Calculated properties

According to scalar-relativistic r2SCAN, an isolated neutral Ca–Cr atom pair (lowest electronic state found, interaction energy divided by the bare nuclear Coulomb repulsion) (remark: not checked against measurements) has a Coulomb screening function at an internuclear distance of 1.8 Å of 0.000712, a Coulomb screening function at an internuclear distance of 2 Å of 0.000441, a Coulomb screening function at an internuclear distance of 2.2 Å of 0.000262, a Coulomb screening function at an internuclear distance of 2.4 Å of 4.09e-05 and a Coulomb screening function at an internuclear distance of 2.6 Å of -0.000118.
According to a collision-limit estimate on r2SCAN-D4//PBE0-D3(BJ), the gas-phase reaction SiH3Cl → SiH2Cl + H (remark: not checked against measurements) has an upper-limit estimate of log10(k_∞ / s⁻¹) at T = 200 °C of -23.0, an upper-limit estimate of log10(k_∞ / s⁻¹) at T = 300 °C of -16.0 and an upper-limit estimate of log10(k_∞ / s⁻¹) at T = 400 °C of -11.0.
At the HSE06 level, polar orthorhombic (Pca21) Hf0.75Zr0.25O2 with La on 12.5% of the cation sites and compensating vacancies on 3.12% of the O sites (fully relaxed Hf21Zr7La4O62 supercell, one special quasi-random structure) (remark: the polar phase is strongly distorted) shows an average clamped static dielectric constant of 24.9, a clamped static relative permittivity along a (long axis) of 22.0, an ε_b at fixed strain (static) of 24.6 and a static dielectric tensor component ε_33 at fixed strain, with 3 along the polar axis c of 27.9.
At the transition-state theory with Eckart tunneling on ωB97M-V//ωB97X-D3(BJ) (ωB97X-V for some structures) level, the gas-phase oxidative addition MoCp(CO)(NO) + CH3OH → MoH(CH3O)Cp(CO)(NO) (remark: this method missed its lab check on rates; may be far slower at low pressure) shows a log10 of the per-collision reaction probability at 100 °C in the high-pressure limit of -6.1, a log10 of the per-collision reaction probability at 200 °C in the high-pressure limit of -6.1, a log10 of the per-collision reaction probability at 300 °C in the high-pressure limit of -6.0 and a log10 of the per-collision reaction probability at 400 °C in the high-pressure limit of -5.9.
At the CCSD(T)//ωB97X-D3(BJ) level, the gas-phase dissociative ionization e⁻ + Mo(NtBu)H2 → Mo(NtBu)H⁺ + H + 2 e⁻ (remark: not checked against measurements; some of this molecule's thresholds have a large triples correction) shows a thermochemical threshold at 0 K of 9.27 eV.
At the harmonic transition-state theory on RPBE//rev-vdW-DF2 level, the bond scission step MoNCl3* → MoCl3* + N* on the Mo/N-terminated (001) facet of β-Mo2N (remark: a lower path, on which other bonds change too, may exist; a much lower path may exist) shows a log10(k_f/s⁻¹) at 200 °C of -8.1, a log10(k_f/s⁻¹) at 300 °C of -4.3, a log10(k_f/s⁻¹) at 400 °C of -1.7 and a log10(k_rev/s⁻¹) at 300 °C, per site at unit coverages of -0.2.
At the PBE0-D3(BJ) level, the gas-phase reaction SnH3(SiH3) → SnH2 + SiH4 (remark: not checked against measurements) shows a ΔH‡_298K for a single step of 135.2 kJ mol⁻¹ and an entropy of activation at 298 K and 1 bar (one step) of 3 J/(mol K).
At the harmonic transition-state theory on optB88-vdW//rev-vdW-DF2 level, the reaction CoCp2* → Co(cyclo[CCHCHCHCH])(Cp)* + H* on Co/Si-terminated CoSi(100) (remark: the same calculation in rev-vdW-DF2 missed its lab check on barriers) shows a log10(k_f/s⁻¹) at 200 °C of 11.0, a log10(k_f/s⁻¹) at 300 °C of 11.2, a log10(k_f/s⁻¹) at 400 °C of 11.4, a log10(k_rev/s⁻¹) at 300 °C, per site at unit coverages of 2.8 and a log10 of the reactive sticking probability at 300 °C of 0.0.
At the ωB97M-V/SMD//B3LYP-D4 level, the aqueous cleavage of the Ge-Ge bond of Ge(GeH3)2(OH)-GeH3 (a cluster model of germanium) by HF2⁻ (3 further explicit waters, etchant at 1 mol/L, direct path with no adduct) (remark: this method missed its lab check; the change with temperature is unreliable; ωB97M-V's barriers for Ge and SiGe are far above those from measured etch rates) shows a Gibbs free energy barrier at 80 °C (largest rise from the reactants or any preceding minimum) of 145.7 kJ mol⁻¹ and a per-bond log10 TST rate (rate in s⁻¹) for 1 M etchant at T = 80 °C of -8.7.
According to HSE06 on r2SCAN+rVV10 geometries, perovskite BaTiO3 with 1 Ba for Ti and 1 O vacancy in 8 formula units (lowest arrangement found, stress-free, space group Cm) (remark: not checked against measurements) has a computed bandgap of 3.90 eV.
At the r2SCAN+rVV10//rev-vdW-DF2 level, the CH3CH(CH3)C(CH3)CH3* ⟶ CH3C(CH3)C(CH3)CH3* + H* dissociation on the mixed Ru/Si-terminated (110) facet of RuSi (CsCl type) (remark: not checked against measurements) shows a surface reaction energy ΔE, each adsorbate in its own cell of -0.01 eV.
According to r2SCAN, a freestanding 0.63-nm-thick (110)-oriented thin film of intermetallic RhAl [Pm-3m] (thickness: 3 atomic layers, adsorbate: F (ordered, top side only), coverage: 8 atoms/nm²) has a z(F) − z(highest film atom) of 1.50 Å and a shortest F–Al adsorbate–substrate distance of 1.70 Å.
According to transition-state theory on r2SCAN+rVV10, the reaction C5H7O2* + H2O → Hacac + OH* at a full inhibitor layer of acetylacetone (enol) (bound by Hacac + OH* → C5H7O2* + H2O; 2.8 per nm²) on wurtzite-structure (B4) CoO(0001) with 5.7 bridging OH per nm², standing in for the native oxide of cobalt (at a gas pressure of 10 Pa, in a 1.40 nm² simulation cell) (remark: this method missed its lab check on layers' densities and losses; a higher saddle may lie on the way; a lower path may exist; the saddle may be that of another motion) has a log10(k_−1/s⁻¹) for the reverse step at 250 °C of 12.4 and a log10 of the reaction probability at 250 °C of -9.8.
According to rev-vdW-DF2, atomic Cl adsorbed on Ni/Si-terminated NiSi(111) precovered with 1.9 acac per nm² (1.54 nm² cell, acac: acetylacetonate) (remark: this method missed its lab check on clean surfaces; the clean surface's cell may differ in width) has a coverage-induced change in adsorption energy from the clean surface (positive if weaker) of 0.01 eV.
According to r2SCAN on r2SCAN+rVV10 geometries, a C atom (in a molecule with no bond to the surface; bonded to H and 2 C; one of 5 alike) of intact adsorbed PhSH on CH3-functionalized a-SiO2 with 4.1 Si-CH3 sites per nm² (adsorbed at an areal density of 0.69/nm²) (remark: one small patch, and a learned potential made the glass) has a ground-state Bader charge of C of 0.06 e, a Bader atomic charge q(C) in the core-hole final state, hole charge counted of -1.23 e, an adsorbate's uptake of Bader electrons in response to core ionisation (overstates the charge transfer) of 0.06 and a spread of the C 1s initial-state shifts across like atoms (highest minus lowest) of 0.27 eV.
According to ωB97M-V/SMD//B3LYP-D4, the first intermediate in the aqueous cleavage of the Si-N bond of Si(CH3)(NH2)2-NHSiH3 (a cluster model of SiCN) by water (3 further explicit waters, in pure water, associative path; at this point: adduct) has a Wiberg bond index (WBI) for the Si-N bond to the departing group of 0.75, an intrinsic atomic orbital partial charge on the central silicon atom of 1.67 e, a q_IAO(leaving N) of -1.17 e and a Wiberg bond order (WBO) of the new silicon–oxygen bond of 0.56.
At the PBE0-D3(BJ)/SMD//B3LYP-D4 level, the aqueous cleavage of the Si-Si bond of Si(OH)2F-SiH3 (a cluster model of silicon) by water (3 further explicit waters, in pure water, associative path) (remark: this method missed its lab check) shows a ΔG_RC relative to isolated reactants (T = 25 °C) of 3.3 kJ mol⁻¹, a first transition-state free energy with respect to infinitely separated reactants (silicon–oxygen bond formation and hydrogen transfer, 25 °C) of 51.2 kJ mol⁻¹, a relative Gibbs energy of the intermediate adduct (25 °C, separated reactants taken as zero) of 46.0 kJ mol⁻¹, a Gibbs free energy change from the separate reactants to transition state 2 (Si–Si bond rupture with 3 H transfers) at 25 °C of 81.4 kJ mol⁻¹ and a product-complex free energy at 25 °C, referenced to the free reactants of -90.3 kJ mol⁻¹.
At the harmonic transition-state theory on optB88-vdW//rev-vdW-DF2 level, the elementary step SiHOC(CF3)(CHC(CF3)(O))* → SiH* + hfac* over Ru(0001) (hfac: hexafluoroacetylacetonate) (remark: the same calculation in rev-vdW-DF2 missed its lab check on barriers) shows a log10(k_f/s⁻¹) at 200 °C of 9.3, a log10(k_f/s⁻¹) at 300 °C of 9.9, a log10(k_f/s⁻¹) at 400 °C of 10.3 and a log10(k_rev/s⁻¹) at 300 °C, per site at unit coverages of 9.0.
According to r2SCAN+rVV10, In-doped wurtzite AlN with In on 8.33% of cation sites ((0001)-oriented film at +1% biaxial strain, single Al44In4N48 special quasirandom structure) (remark: not checked against measurements) has a lattice parameter a of 3.170 Å and a c lattice parameter of 5.007 Å.
According to PBEsol on r2SCAN geometries, H interstitial at the (111) CTB in zinc selenide (ZnSe) [F-43m] (ortho-twin, in the +1 charge state) (remark: not checked against measurements) has a minimum segregation energy over sites in the planar fault, for the side of the polar fault on which the defect has the lower energy, negative if bound to the fault of -0.017 eV and a minimum segregation energy over sites near the planar fault, for the side of the polar fault on which the defect has the lower energy, negative if bound to the fault of -0.032 eV.
According to LAK on r2SCAN geometries, an O atom (bonded to 1 In and 2 Ga; 3.51 Å from the defect) at an O vacancy holding one H (charge -1; as H on metal; the missing O was bonded to 3 In and 1 Ga; nearest metals Ga at 2.3 Å, In at 2.3 Å, In at 2.4 Å, In at 2.5 Å and Zn at 3.1 Å) in amorphous In-Ga-Zn-O (In:Ga:Zn = 1:2:1) (remark: such values missed their lab check; a learned potential made the glass; it may ionize in a larger cell; metals trap two of the electrons, and in HSE06 such forms are almost never as stable as charge +1; includes a lasting rearrangement of the glass) has a ¹⁷O quadrupolar coupling constant C_Q of 4.08 MHz.
At the r2SCAN+rVV10 level, a top Al atom (originally bonded to 3 O) carrying 1 HCOO (the surface has 1 H on its O atoms) on clean (0001)-oriented α-Al2O3 slab (surface area of 1.37 nm² per cell) shows a Bader atomic charge of Al of 2.58 e, a total Bader charge of the ligands of -0.88 e, a displacement of the Al atom away from the surface of 0.64 Å, a minimum Al-surface bond length of 1.68 Å and a remaining surface coordination of the Al atom, ligands excluded of 3.
At the r2SCAN level, an O atom (neighbours Ga at 1.82 Å (which has 4 O), Ga at 1.86 Å (4 O), Zn at 2.02 Å (4 O); 2.41 Å from the defect) at an O vacancy (charge +2; the missing O was bonded to 3 Ga and 1 Zn; nearest metals Ga at 2.1 Å, Zn at 2.3 Å, Ga at 2.4 Å, Ga at 2.4 Å and Ga at 3.1 Å) in amorphous InGaZnO4 of low density (5.53 g/cm³) (remark: not checked against measurements; a learned potential made the glass; without the cell's charged background, about 0.2 eV higher per unit of positive charge; with the core hole its sign may differ) shows an initial-state O 1s core-level binding energy shift relative to the O average in the defect-free film of 0.63 eV and an initial-state oxygen 1s core-electron binding energy minus that of the same atom without the defect of 0.81 eV.
According to HSE06 on r2SCAN+rVV10 geometries, zirconium-doped zinc blende GaN, 6.25% of cation sites, with vacancy compensation on 2.08% of cation sites (fully relaxed Ga44Zr3N48 supercell, one special quasi-random structure) (remark: not checked against measurements) has a total energy relative to the wurtzite structure of 29.8 meV per formula unit.